Simulation summary

bismuth magnesium titanate (Bi2MgTiO6) [R3]; r2SCAN; splitting of the top two valence bands 0.08 eV
GaZr [Cmcm]; r2SCAN; free-carrier plasma energy without interband screening 4.06 eV; minimum unscreened ħω_p over polarizations 2.89 eV; lowest-energy plasmon 15.73 eV; solar absorptance α_s (opaque) 50 %; luminous transmittance T_lum for a 10 nm thin film 35 %; spectral width of the hyperbolic regime 0.00 eV
TcMnO4Br [C2/m]; r²SCAN+U shifted to the HSE06 gap; refractive index in the long-wavelength limit 2.09; high-frequency relative permittivity 4.37; RI at 589 nm 2.37; static electronic birefringence 0.031; double refraction for 589 nm light 0.147; E_onset (direct absorption, α = 1/μm) 2.18 eV
Li2Sr2UTe5 [C2/m]; r²SCAN+rVV10; average Bader volume of Li 4.0 Å3; average Bader volume of Sr 21.0 Å3; average Bader volume of U 22.8 Å3; average Bader volume of Te 48.4 Å3
TlNpNbO6 [P-31c]; r²SCAN shifted to the HSE06 gap; RI at 589 nm (polarization ⊥ c) 2.32; refractive index along the c axis at 589 nm 2.08
Ta2Ru3Ge2 [R3m]; r²SCAN shifted to the HSE06 gap; calculated absorption onset relative to the band gap 0.90 eV; E_onset (direct absorption, α = 10/μm) 1.95 eV; α_dir(589 nm) 18 per μm; ideal PCE at 0.5 μm absorber thickness (direct transitions only) 10.7 %
BaS4O13 [C2/c]; r2SCAN; hole effective mass at 4° from the normal to the ab plane 8.1 m_e
ZrTi2Mn [Immm]; r2SCAN; magnitude of C_Q(Ti) 18.6 MHz; highest ν_NQR(Ti) 3.98 MHz; EFG V_zz (Mn) 3.45 ×10²¹ V/m²; η of the EFG at Mn 0.56; magnitude of C_Q(Mn) 27.5 MHz; highest ν_NQR(Mn) 7.83 MHz
Al2SrH2 [P-3m1]; r2SCAN; compression modulus 45 GPa
SnCuIr2 [Fm-3m]; r2SCAN; average Bader volume of Ir 18.1 Å3; average Bader volume of Cu 10.3 Å3; average Bader volume of Sn 13.0 Å3
Cs2FeO4 [Pnma]; HSE06; calculated electronic band gap 3.5 eV
NiCoZr2Sb2 [I-42d]; r2SCAN; shear modulus μ 75.9 GPa; elastic modulus 193 GPa; Poisson ratio 0.27; calculated density 7.99 g cm⁻³; B 139 GPa; universal anisotropy index (5G_V/G_R + K_V/K_R − 6) 0.16
AlBi2S4I [C2/m]; r²SCAN+rVV10 shifted to the HSE06 gap; n(589 nm) at 21° from c 3.06; refractive index n along [010] at λ = 589 nm 3.41; refractive index n at 47° from [100] (λ = 589 nm) 3.48
Sn6Co4La [I-42m], 119Sn Mössbauer spectrum; r2SCAN; average isomer shift relative to CaSnO3 or SnO2 1.90 mm/s
SnPd6Mg [P4/mmm]; r2SCAN; formation energy per atom -0.5 eV per atom
AgZr2C [Cmcm]; r2SCAN; worst-axis ρ_0λ 25.5 ×10⁻¹⁶ Ω m²
C10H10CoN12O2 [P2_1/c]; r²SCAN+rVV10; local magnetic moment on Co 2.59 μ_B
C10H14Cl2N4O7P2 [C2/c]; r²SCAN+rVV10; EFG V_zz (P) -4.69 ×10²¹ V/m²; η of the EFG at P 0.98; EFG V_zz (Cl) 37.2 ×10²¹ V/m²; η of the EFG at Cl 0.10; magnitude of C_Q(Cl) 73.5 MHz; highest ν_NQR(Cl) 36.8 MHz
LaPtAuAl5 [Imm2]; r2SCAN; density of states at the Fermi energy including spin-orbit interaction 0.29 per eV per atom
C12H12Cl2GaN [P2_1]; r²SCAN+rVV10; magnitude of C_Q(Ga) 56.0 MHz; highest ν_NQR(Ga) 28.7 MHz
BaAg2CrSe4 [I222]; r²SCAN+rVV10; 4p-projected electron count per Se site in the occupied bands 4.8; mean energy of the filled selenium 4p states measured from the Fermi level -3.24 eV
NbMnO4 [Pm]; HSE06; calculated electronic band gap 3.3 eV
Al5Ca2 [C2/m]; r2SCAN; reflectivity at 450 nm 65 %; reflectivity at 550 nm 63 %; reflectivity at 633 nm 63 %; reflectivity at 650 nm 63 %
NiHf6As2 [P-62m]; r2SCAN; shear modulus μ 85.7 GPa; elastic modulus 215 GPa; Poisson ratio 0.25; calculated density 12.6 g cm⁻³; B 145 GPa; universal anisotropy index (5G_V/G_R + K_V/K_R − 6) 0.14